Simulation summary

bare TiC(100) vs. amorphous HfO2 (6.7 OH nm⁻²), initial uptake of MoO2Cl2 after the inhibitor (dimethylamino)trimethylsilane (100 Pa; a layer with a one-molecule gap in each cell wherever it stays), precursor partial pressure 10 Pa
functional: transition-state theory on rev-vdW-DF2//r2SCAN+rVV10 (no better than guessing on published processes)
remark: this method missed its lab check on sticking probabilities; first steps on ideal surfaces, not a film's selectivity; one patch of a glass that a learned potential made; this approach missed its lab check on selectivity
lg of the uptake rate on TiC(100) relative to that on HfO2, at 250 °C: 0.6